First-principles data

B occupying an interstitial site at the coincidence-site-lattice (CSL) interface of tetragonal MoSi2(110) and WC-structured TaN(0001) with Ta termination, most stable site, one solute atom per 0.71 nm², matched at 4:9 surface cells, rotated by 0.1°, TaN strained by 2.8% and 2.5% by r²SCAN (remark: an idealized interface, with no sites tried inside the TaN) => d_min(B-Si) at the B solute 1.91 Å, d_min(B-Ta) at the B solute 2.19 Å, d_min(B-Mo) at the B solute 2.39 Å, Bader charge of the B solute -2.16 e, volume of the Voronoi polyhedron around the B solute 9.9 Å3
interstitial B at the Σ3 (112)[1-10] symmetric tilt grain boundary in fluorite CoSi2, most stable site, one solute atom per 1.04 nm² by r²SCAN => d_min(B-Si) at the B solute 2.04 Å, d_min(B-Co) at the B solute 2.17 Å, Bader charge of the B solute -1.57 e, volume of the Voronoi polyhedron around the B solute 9.1 Å3
B substituting for Si at the (113) twin boundary in C54 TiSi2, most stable site, one solute atom per 0.72 nm², with a the shortest axis and c the longest by r²SCAN => d_min(B-Si) at the B solute 2.04 Å, d_min(B-Ti) at the B solute 2.46 Å, Bader charge of the B solute -1.91 e, volume of the Voronoi polyhedron around the B solute 11.4 Å3
interstitial B segregated to the (103)[010] STGB of C11b-structured MoSi2, most stable site, one solute atom per 0.99 nm² by r²SCAN => d_min(B-Si) at the B solute 1.91 Å, d_min(B-Mo) at the B solute 2.17 Å, Bader charge of the B solute -2.34 e, volume of the Voronoi polyhedron around the B solute 8.8 Å3